Formula & System & Method & Remark & Result \\
\hline
amorphous InGaZnO4 of low density (5.53 g/cm³) & O atom (bonded to 4 In; 3.09 Å from the defect) at an O vacancy holding one H (charge -1; as H on metal; the missing O was bonded to 2 In and 1 Ga; nearest metals Ga at 2.0 Å, In at 2.6 Å, In at 2.9 Å, Ga at 2.9 Å and Zn at 3.3 Å) & r²SCAN & such values missed their lab check; a learned potential made the glass; metals trap two of the electrons, and in HSE06 such forms are almost never as stable as charge +1 & NQCC C_Q for ¹⁷O -2.20 MHz; η$_Q$ 0.81 \\
a-In-Ga-O (cation ratio In:Ga = 1:5) & O atom (bonded to 1 In and 2 Ga; 2.48 Å from the defect) at interstitial H (charge -1; as H on metal; nearest metals Ga at 1.7 Å, In at 2.3 Å, Ga at 2.5 Å, In at 2.8 Å and In at 3.1 Å) & r²SCAN & such values missed their lab check; a learned potential made the glass; usually not the lowest form at this charge & NQCC C_Q for ¹⁷O 5.32 MHz; η$_Q$ 0.26 \\
amorphous In-Ga-Zn oxide (In:Ga:Zn = 1:3:2) & O atom (bonded to 2 Ga and 1 Zn; to 2 Ga and 2 Zn without the defect; 3.94 Å from the defect) at an O vacancy (charge +2; the missing O was bonded to 1 In, 1 Ga and 1 Zn; nearest metals In at 2.2 Å, Ga at 2.5 Å, Zn at 2.7 Å, Zn at 3.0 Å and Ga at 3.8 Å) & HSE06 on r2SCAN geometries & such values missed their lab check; a learned potential made the glass; includes a lasting rearrangement of the glass; the sign means little, as η is near 1 & NQCC C_Q for ¹⁷O -4.77 MHz \\
amorphous In-Zn oxide (In:Zn = 1:2) & O atom (bonded to 1 In and 3 Zn; 3.73 Å from the defect) at interstitial H (charge -1; as H on metal; nearest metals Zn at 1.5 Å, In at 2.2 Å, Zn at 2.5 Å, In at 2.6 Å and Zn at 2.8 Å) & r²SCAN & such values missed their lab check; a learned potential made the glass; usually not the lowest form at this charge; includes a lasting rearrangement of the glass & NQCC C_Q for ¹⁷O -2.26 MHz; η$_Q$ 0.40 \\
In$_2$O$_3$ in the amorphous phase & O atom (bonded to 4 In; 3.02 Å from the defect) at an O vacancy holding one H (charge +1; as H on metal; the missing O was bonded to 3 In; nearest metals In at 1.9 Å, In at 2.0 Å, In at 2.9 Å, In at 3.6 Å and In at 3.7 Å) & r²SCAN & such values missed their lab check; a learned potential made the glass & NQCC C_Q for ¹⁷O 2.90 MHz; η$_Q$ 0.32 \\
non-crystalline In–Ga–Zn oxide with [In]:[Ga]:[Zn] = 3:1:2 & O atom (bonded to 3 In and 1 Zn; 2.84 Å from the defect) at an O vacancy (charge +2; the missing O was bonded to 1 In and 2 Zn; nearest metals Zn at 2.2 Å, In at 2.6 Å, Zn at 2.9 Å, Zn at 3.2 Å and In at 3.2 Å) & r²SCAN & such values missed their lab check; a learned potential made the glass & NQCC C_Q for ¹⁷O 3.44 MHz; η$_Q$ 0.60 \\
amorphous In-Zn oxide (In:Zn = 1:1) & O atom (bonded to 2 In and 2 Zn at 1.96 to 2.25 Å), defect-free, quenched sample 3 & HSE06 on r2SCAN geometries & such values missed their lab check; a learned potential made the glass & NQCC C_Q for ¹⁷O 4.00 MHz \\
amorphous In-Ga-Zn oxide (In:Ga:Zn = 5:1:3) & O atom (bonded to 3 In and 1 Zn at 2.12 to 2.23 Å), defect-free, quenched sample 2 & LAK on r2SCAN geometries & such values missed their lab check; a learned potential made the glass & NQCC C_Q for ¹⁷O 2.71 MHz \\